Simulation summary

compound; space group; case; functional; result
MgGeO3 ilmenite; -; hydrogen at an interstitial site (H_{i}); DD-RSH-CAM; "transition level above valence band (+1/-1) 6.63 eV; transition level below conduction band (+1/-1) 1.05 eV"
ScNi2; Fd-3m; (100) surface, ending in half a plane of Sc over 2 Ni; r2SCAN; surface energy 2.04 J/m2